monoclinic Ca2SnS4 (100) (C2/m, #12) by r2SCAN+rVV10 → surface energy σ 0.15 J/m^2